First-principles data

Calculations on ordered Sc0.6Ga0.4N [R-3m] with PET-OMAD-S (machine-learned potential) yield an average κ_L at 300 K of 8.937 W m⁻¹ K⁻¹, a phonon thermal conductivity perpendicular to the c-axis at 300 K of 10.21 W m⁻¹ K⁻¹, a c-axis lattice thermal conductivity at 300 K of 6.392 W m⁻¹ K⁻¹ and an average lattice thermal conductivity of the isotopically pure crystal at 300 K of 8.983 W m⁻¹ K⁻¹.